Simulation summary

When Ba₂TcSe₄ (I4/mmm, tetragonal) (-1.2% biaxial strain in the (100) plane) is calculated with DFT (r2SCAN), the calculated band gap is 0.00 eV.

We ran HSE06+D3(BJ) on Hf₄Pt₄BiSb₃ (Fmm2, orthorhombic) and found that its calculated band gap is 0.00 eV.